DFT (PBEsol) gives tetragonal GeSi₂ (space group No. 141) (-1% uniaxial strain along [100]) a V/N of 20.7 Å3/atom.
PET-OMat-S (machine-learned potential) gives rhombohedral Ba₂LaTaO₆ (space group No. 148) (-3% biaxial strain in the (0001) plane) a V/N of 16.2 Å3/atom.
SOGGA predicts that tetragonal Cu₂HgSnTe₄ (space group No. 121) (+2.25% biaxial strain in the (001) plane) (remark: without LO-TO splitting) has a maximum zone-center phonon frequency (no LO-TO splitting) of 183 cm-1.
r2SCAN meta-GGA gives BaCaZnAu2 (space group I-4m2) an E_f of -0.62 eV per atom.
HSE03 gives Mo2CuAl (space group P4/mmm) (remark: without LO-TO splitting) a maximum zone-center phonon frequency (no LO-TO splitting) of 341 cm-1.
DFT (PBEsol) predicts that triclinic Ag₂GaBSSe₃ (space group No. 1) (+1% biaxial strain in the (001) plane) (remark: doubtful) has a static ε_r of 11.9.
BEEF-vdW gives monoclinic Cs₂CaCd₂S₄ (space group No. 12) a CBM effective mass of 0.31 m₀.
sX-LDA predicts that cubic Ba₂AgSb (space group No. 225) (on the lattice of Ca2AgSb) (remark: doubtful: the gap is so narrow that the bands may be crossed or inverted) has a calculated minimum vertical band gap of 0.370 eV.
Experimentally, Ta2N (phase not stated) has a band gap of 0 eV (metallic, no gap). WC gives β-Ta₂N a calculated band gap E_g of 0.00 eV.
r²SCAN+SOC gives FeIr3 (space group Fmmm) a total magnetic moment per atom of 0.86 μ_B/atom.
HSE06 hybrid DFT predicts that orthorhombic Zr₂AlN₃ (space group No. 71) has an E_f of -1.48 eV per atom.
r2SCAN meta-GGA gives hexagonal V₄InZnC₂ (space group No. 187) an electronic DOS in a window of about ±0.2 eV centered on the Fermi energy of 0.496 states/eV per atom.
r2SCAN meta-GGA predicts that tetragonal Ti₂FeIr₂CuGa₂ (space group No. 115) has an electronic DOS in a window of about ±0.2 eV centered on the Fermi energy of 0.372 states/eV per atom.
r²SCAN+SOC predicts that tetragonal Y₃PdAg₂ (space group No. 123) has an electronic DOS in a window of about ±0.2 eV centered on the Fermi energy of 0.672 states/eV per atom.
MS-PBEl predicts that monoclinic BaSiSe₃ (space group No. 12) (remark: doubtful) has a reciprocal of the direction-averaged inverse hole effective mass of 1.241 m₀.
r2SCAN meta-GGA predicts that monoclinic CsKIn₂O₂ (space group No. 8) (remark: without LO-TO splitting) has a maximum zone-center phonon frequency (no LO-TO splitting) of 399 cm-1.
DFT (PBEsol) gives cubic Cs₃TeO₄Cl (space group No. 215) (remark: without LO-TO splitting) a maximum zone-center phonon frequency (no LO-TO splitting) of 750 cm-1.
HSEsol gives orthorhombic TiTa₂C₂ (space group No. 71) a lowest q = 0 optical phonon frequency ν_opt (minus sign if imaginary) of 168.4 cm-1.
DFT (PBEsol) gives TaNb3V4Al4 (space group Pmm2) a V/N of 15.2 Å3/atom.
r²SCAN+rVV10 gives monoclinic Sn₃O₄ (space group No. 14) a calculated minimum vertical band gap of 2.361 eV.
r2SCAN meta-GGA gives rhombohedral Al₄NP₃ (space group No. 160) (remark: without LO-TO splitting) a maximum zone-center phonon frequency (no LO-TO splitting) of 700 cm-1.
r2SCAN meta-GGA predicts that Zr2Mo3Ir (space group R-3m) (+3% shear strain between [11-20] and [1-100]) has an electronic DOS in a window of about ±0.2 eV centered on the Fermi energy of 0.722 states/eV per atom, an E(ε) − E(0) of 3.310 meV per atom and a τ_shear of 1.970 GPa.
r²SCAN+D3(BJ)-ATM predicts that rhombohedral CdBi₂HfO₆ (space group No. 146) (on the lattice of MgBi2HfO6) has a static ε_r of 31.9.
MS1 predicts that cubic Nb₃CrC₄ (space group No. 221) has a total magnetic moment per atom of 0.29 μ_B/atom.